Computed values

According to WC, the (110) surface of MoPt2Ag (P4/mmm) (3.9 Å film) has an E_vac − E_F of 4.92 eV.

At the PET-MAD-S 1.6 (machine-learned potential) level, orthorhombic Re6 Si1 Ta4 V1 (Amm2) shows a polycrystalline transverse sound velocity of 2.478 km s⁻¹ and a θ_D from elastic constants of 331.1 K.

According to MACE-MPA-0 (machine-learned potential), Rb2TcBr2I4 (C2/m) (remark: without LO-TO splitting) has a highest phonon wavenumber at q = 0 (without LO–TO splitting) of 192 cm⁻¹.

At the r²SCAN level, Zr on the Ta site (next to 4 Ta and 4 W) in rhombohedral Ta4 W3 (R-3m) (1/16 substitution) shows a density of states within about 0.4 eV of the Fermi energy of 0.839 states/eV per atom.

At the PET-OMAD-S (machine-learned potential) level, rhombohedral Al2 As3 Ga3 N2 (R3m) shows a G_H of 35.90 GPa, a Young's modulus E in the Hill approximation of 95.14 GPa, an elastic stiffness constant C11 of 129.0 GPa, an elastic stiffness constant C12 of 71.42 GPa, an elastic stiffness constant C13 of 56.36 GPa and an elastic stiffness constant C33 of 197.3 GPa.

According to r²SCAN, tetragonal Ca3 In12 Mg1 (P4/mmm) has an a of 4.714 Å and a lattice parameter c of 18.27 Å.

According to r²SCAN, tetragonal Au1 Nb1 Ti1 (P4/nmm) has a computed electronic band gap of 0.00 eV.

At the r²SCAN+rVV10 level, O substituting for P (site 3 of 4) in In5Ga2P4As3 (Cm) (1 in 12) (remark: doubtful: the moment doesn't fit the electron count, so bands are partly filled on this k-mesh) shows a total spin moment per cell of 0.839 μB and a maximum atom-resolved spin moment of 0.048 μB.

According to r²SCAN, the (11-20) surface plane of trigonal Al1 N2 Sc1 (P3m1) (film 8.3 angstroms in thickness) has a computed E_g^dir of 2.726 eV.

At the PET-OMat-S (machine-learned potential) level, rhombohedral Ag1 Co2 Ir1 (R-3m) shows a lowest zone-center optical phonon frequency (negative if imaginary) of 35.92 cm⁻¹.

According to r²SCAN+SOC, cubic Au1 Ge1 La1 Sr1 (F-43m) (remark: doubtful: it includes the strain energy of another functional's geometry) has a formation enthalpy of -0.81 eV atom⁻¹.

At the HSE level, the (11-20) surface plane of rhombohedral Bi1 K1 Te2 (R-3m) (film 6.8 angstroms in thickness) shows a computed electronic band gap of 1.15 eV.

According to HSE, an atomically thin sheet of S1 Sb4 Te5 has an electron affinity (EA) of 4.24 eV.

According to vdW-DF3-opt1, tetragonal La4 P1 S1 Se2 (I4/mmm) has a formation enthalpy of -2.04 eV atom⁻¹.

According to DSH, monoclinic Cd3 Mg1 O6 Zn2 (Pm) has a computed widest DOS gap near the Fermi level E_F of 2.357 eV and a computed energy separation between the highest filled and lowest empty states of 2.357 eV.

At the HSE level, Au on the Zn site in monoclinic Ga2 Ti5 Zn1 (C2/m) (1/4 substitution) shows a density of states within about 0.4 eV of the Fermi energy of 0.652 states/eV per atom.

According to vdW-DF3-opt1, the (100) surface of BaCuAlSi2 (I-4m2) (8.7 Å film) has a computed electronic band gap of 0.00 eV.

At the r²SCAN level, a neutral native Au interstitial in cubic Au7 Ni1 (Fm-3m) (cell size N_atoms = 32) shows a maximum host-atom displacement of 1.105 Å.

At the PET-MAD-S 1.6 (machine-learned potential) level, orthorhombic C2 Nb3 Ti3 (Pmm2) shows an atomic volume of 14.7 A^3/atom.

According to GGA-PBEsol, the (100) surface plane of orthorhombic Bi4 Sb1 Y5 (Immm) (film 8.8 angstroms in thickness) has an E_vac − E_F of 3.89 eV.

According to GGA-PBEsol, neutral C in an interstitial position in hexagonal Co1 Ru3 (P-6m2) (cell size N_atoms = 36) (remark: doubtful) has a total spin moment per cell of 8.188 μB.

According to rVV10, Sb substituting for Hf in 1T-HfSe2 (P-3m1) (1 in 9) has a substitution energy of 3.77 eV.

At the GGA-PBEsol level, Co on the Ni site (site 1 of 2) in tetragonal Al6 Cu3 Ni2 Pt1 (P4mm) (1/8 substitution) shows a substitution energy of 0.16 eV.

According to GGA-PBEsol, Sn on the In site in tetragonal Ga1 In1 Li2 S4 (I-4) (1/4 substitution) (remark: doubtful) has a substitution energy of 1.31 eV.